DFT results

When HfCl4 adsorbed on a full inhibitor layer of benzoic acid (bound by PhCOOH + OH* → C7H5O2* + H2O; 5.0 per nm²) on a-HfO₂ slab with 6.7 surface OH per nm² (cell footprint 1.19 nm², gas pressure set to 10 Pa) is calculated with transition-state theory on optB88-vdW//r²SCAN+rVV10 (remark: not checked against measurements; one patch of a glass that a learned potential made; with estimated vibrations), the lg θeq for molecular adsorption at 250 °C, with no reactions considered is -8.0.